| Crystal | Symmetry | Functional | DOS within ~0.2 eV of EF [states/eV per atom] | Drude ħω_p (rms average over x, y and z) [eV] | Drude plasma frequency for light polarized in the basal plane [eV] | Bare c-axis plasma frequency ωp,c [eV] | Directionally averaged resistivity–mean free path product [10⁻¹⁶ Ω m²] | in-plane ρλ product [10⁻¹⁶ Ω m²] |
|---|---|---|---|---|---|---|---|---|
| CaZr2Ag2 | I4/mmm | GGA-PBEsol | 1.057 | 3.942 | 4.258 | 3.221 | 12.57 | 11.44 |